At the PBEsol level, tetragonal BiNbO6Sr2 [I4/m, No. 87] (pressurized to 2.5 GPa) shows a computed bandgap energy of 2.1 eV. At the PBE level, rhombohedral ordered Mg0.5Cd0.5Se [R3m, No. 160] (lattice parameters set to MgCdS2 values) shows a computed bandgap energy of 1.6 eV. At the HSE06@PBE level, orthorhombic O3SnZn2 [Cmc21, No. 36] shows a computed bandgap energy of 2.7 eV. According to PBEsol, rhombohedral CHf2N3Nb2 [R-3m, No. 166] has a computed bandgap energy of 0.0 eV. At the GW (G0W0@LDA) level, trigonal Al3AsP2 [P3m1, No. 156] shows a computed bandgap energy of 1.8 eV. At the r2SCAN+rVV10 level, a nanosheet of SeTeW (biaxial in-plane strain ε = -1.2%) shows a computed bandgap energy of 1.5 eV. At the PBE+D3 level, trigonal ordered InP0.5Sb0.5 [P3m1, No. 156] ((0001) in-plane biaxial strain of +0.5%) shows a computed bandgap energy of 0.0 eV. In experiments on MgF2 (P42/mnm), the band gap is 12.2 eV. At the HSE06 level, rutile MgF2 [P42/mnm] shows a computed bandgap energy of 9.2 eV. At the HSE06@PBE level, orthorhombic lutetium orthoniobate [Cmmm, No. 65] shows a computed bandgap energy of 4.3 eV. Experimentally, AgAlO2 (orthorhombic β, Pna21) at ambient pressure has a band gap of 2.95 eV. According to r2SCAN+D3(BJ), tetragonal silver aluminium oxide [I4mm, No. 107] (pressurized to 8 GPa) has a computed bandgap energy of 0.0 eV. According to optB86b-vdW, α-MoSi2 [I4/mmm] (-1% biaxial strain in the (110) plane) has a computed bandgap energy of 0.0 eV. At the optB88-vdW level, cubic lead(II) titanate [Pm-3m, No. 221] shows a computed bandgap energy of 1.7 eV. In the lab, BP (adamantine, F-43m) shows a band gap of 2.0 eV (300 K). At the r2SCAN+rVV10 level, hexagonal boron monophosphide [P-6m2, No. 187] shows a computed bandgap energy of 0.8 eV. At the HSE06@PBE level, SnGeO4 [Cmmm] shows a computed bandgap energy of 2.3 eV. At the GLLB-SC level, alpha-LiAlO2 [R-3m] (-1% biaxial strain in the (0001) plane) shows a computed bandgap energy of 10.5 eV. According to HSE03, Sn2S3Te [R-3m] (-2% uniaxial strain along [11-20]) (remark: doubtful: the step to a band edge, which was taken from another method's bands, may not hold here) has a computed bandgap energy of 0.4 eV. According to PBEsol, orthorhombic BaCaCu2O4 [Amm2, No. 38] (lattice parameters set to BaSrCu2O4 values) has a computed bandgap energy of 0.0 eV. According to HSE06, tetragonal Ge4PbSi2Sn [I-4, No. 82] ((001) biaxial strain, ε∥ = +2%, ε⊥ = 0) (remark: doubtful: the step to a band edge, which was taken from another method's bands, may not hold here) has a computed bandgap energy of 0.0 eV. At the LDA level, L10 CuNi (uniaxial strain ∥ [110]: +1%) shows a computed bandgap energy of 0.0 eV. At the PBEsol level, tetragonal Au2InPd [P4/mmm, No. 123] ((001) in-plane biaxial strain of -1%) shows a computed bandgap energy of 0.0 eV. At the HSEsol level, cubic C7Ge [P-43m, No. 215] ((001) biaxial strain, ε∥ = +1%, ε⊥ = 0) shows a computed bandgap energy of 3.1 eV. Experiment gives Y2O3 (Ia-3) a band gap of 5.6 eV (approximate). At the PBE level, tetragonal yttrium sesquioxide [P42/mcm, No. 132] shows a computed bandgap energy of 0.6 eV. According to PBE, rhombohedral CaMn4O8 [R-3m, No. 166] ((0001) in-plane biaxial strain of -1%) has a computed bandgap energy of 0.0 eV. As measured, unstrained ZnTiO3 (R-3) has a band gap of 3.06 eV. According to PBEsol, ilmenite-type ZnTiO3 [R-3] (+2.4% biaxial strain in the (11-20) plane) has a computed bandgap energy of 3.0 eV.